DFT results

[DFT-LDA] VCu2 [P6/mmm], (10-11) surface, 10.0 Å film: electron work function = 4.85 eV
[hybrid DFT (HSE06)] NaLiH2S2 [C2], As substituting for S, 1 in 8: ΔE_sub = 2.69 eV
[hybrid DFT (HSE06)] NiSc2As (010) [Amm2, No. 38], 5.5 Å thick film: electron work function = 3.96 eV
[DFT (r2SCAN)] Ti4O5 [I4/m, No. 87], Nb on the Ti site, 1/16 substitution: electronic density of states near the Fermi level (within about 0.4 eV) = 0.435 states/eV per atom
[vdW-DF-cx] Ge2Si [Pmm2, No. 25], Al on the Si site (site 1 of 4), 1/16 substitution (remark: doubtful: it includes the strain energy of another functional's geometry): ΔE_sub = 0.27 eV
[DFT (r2SCAN)] MoNb3Ta [P-1, No. 2]: electronic density of states near the Fermi level (within about 0.2 eV) = 1.103 states/eV per atom
[hybrid DFT (HSE06)] Tl3PO4 [P63], Sb substituting for P, 1 in 4: calculated maximum bandgap in the neighbourhood of the Fermi energy = 3.262 eV, calculated energy gap between occupied and unoccupied states = 3.262 eV
[hybrid DFT (HSE06)] Ga2Al2P3As [C2], neutral P-on-As antisite, 32-atom cell: calculated maximum bandgap in the neighbourhood of the Fermi energy = 2.111 eV, calculated energy gap between occupied and unoccupied states = 2.111 eV
[HSE12] Zn3Mg3S5Se (010) [Cm, No. 8], 17.7 Å thick film: ionization potential = 6.96 eV
[DFT (r2SCAN)] ScHfRuCo [P4mm], (110) surface, 4.5 Å film: calculated energy gap = 0.00 eV
[optPBE-vdW] RhIrY5O12 [C2, No. 5] (remark: doubtful: it includes the strain energy of another functional's geometry): E_mix (ref. Y5Ir2O12 and Y5Rh2O12, both C2/m) = -8.062 meV/atom
[DFT (r2SCAN)] CuSr2Ge2O7 [P-421m, No. 113]: net magnetization = 0.08 μB/atom
[DFT (PBEsol)] HfZrAg [I4mm], (100) surface, 6.4 Å film: surface formation energy = 1.92 J m⁻²
[DFT (r2SCAN)] ScHf2Ir9 [P4/mmm]: electronic density of states near the Fermi level (within about 0.4 eV) = 0.812 states/eV per atom
[r2SCAN+D4] AlAg (001) [Fd-3m, No. 227], 4.0 Å thick film (remark: doubtful: the k-mesh, or the interpolation on it, may be too coarse): electronic density of states near the Fermi level (within about 0.2 eV) = 0.420 states/eV per atom
[HSEsol] In2MnNiO6 [P21/c], (010) surface, 5.3 Å film: electron affinity χ = 4.74 eV
[DFT (PBEsol)] Ag2SiSeTe2 [Cmc21]: volume per atom = 27.3 Å³ per atom
[rVV10] Ga4In4SSe7 [Cm, No. 8], Fe on the Ga site (site 1 of 4), 1/8 substitution (remark: doubtful: the moment doesn't fit the electron count, so bands are partly filled on this k-mesh): net spin magnetization integrated over the cell = 3.111 Bohr magnetons, largest single-site spin moment (m_max) = 2.876 Bohr magnetons
[DFT (r2SCAN)] Cs2Mg2Zn6As5P [Fmm2]: average nearest-neighbor distance around P (CN = 4) = 2.597 Å
[DFT (r2SCAN)] Ni6Nb2Ta5 (10-11) [R-3m, No. 166], 8.3 Å thick film: average nearest-neighbor distance = 2.511 Å, z_max − z_min of the slab's atomic positions = 7.576 Å, minimum atomic pair distance r_min = 2.341 Å
[DFT (r2SCAN)] ZnLa2Si (010) [P21/m, No. 11], 4.1 Å thick film: electronic density of states near the Fermi level (within about 0.2 eV) = 0.873 states/eV per atom
[AM05] rock-salt ZrN, Li on the Zr site, doped with 12.5% lithium: electronic density of states near the Fermi level (within about 0.4 eV) = 0.263 states/eV per atom
[MACE-MPA-0 (machine-learned potential)] AlCo2Zr [Pm-3m, No. 221]: polycrystalline P-wave velocity = 5.666 km s⁻¹, polycrystalline transverse sound velocity = 2.713 km s⁻¹, Debye characteristic temperature from elastic data = 377.3 K
[hybrid DFT (HSE06)] Mn2SrF6 [P-31m, No. 162], neutral interstitial Li, 27-atom supercell (remark: doubtful: the moment doesn't fit the electron count, so bands are partly filled on this k-mesh): calculated maximum bandgap in the neighbourhood of the Fermi energy = 4.068 eV, calculated energy gap between occupied and unoccupied states = 0.000 eV, net spin magnetization integrated over the cell = 30.75 Bohr magnetons, largest single-site spin moment (m_max) = 4.670 Bohr magnetons
[BLYP] Ni6Pd5Mn [Pmm2, No. 25]: net magnetization = 0.74 μB/atom
[MS-PBEl] Ni2As [Fm-3m, No. 225], Ga on the As site, doped with 12.5% gallium: electronic density of states near the Fermi level (within about 0.4 eV) = 0.780 states/eV per atom
[mBEEF] Cu2Sb2S5 [C2/m], sheet, 1 layer: electronic density of states near the Fermi level (within about 0.2 eV) = 0.548 states/eV per atom
[r2SCAN+rVV10] CoFCl [P21/m, No. 11] (remark: doubtful): CBM effective mass = 9.24 m₀
[DFT (PBEsol)] Sn4Cu2Ag (10-11) [R-3m, No. 166], 11.2 Å thick film: surface formation energy = 0.71 J m⁻²
[DFT (PBEsol)] AgV4Te8 [F-43m, No. 216]: volume per atom = 24.8 Å³ per atom
[r2SCAN+rVV10] FeLaO3 [Imma, No. 74], S on the O site (5-fold site), doped with 16.7% sulfur (remark: doubtful: the average over energy may be far from the value at the Fermi level itself, and can even change the other way): electronic density of states near the Fermi level (within about 0.4 eV) = 0.189 states/eV per atom, spin polarisation of the electronic states near the Fermi level = -57.24 %
[DFT (PBEsol)] SnIn (11-20) [P-6m2, No. 187], 9.7 Å thick film (remark: doubtful): surface formation energy = 0.52 J m⁻²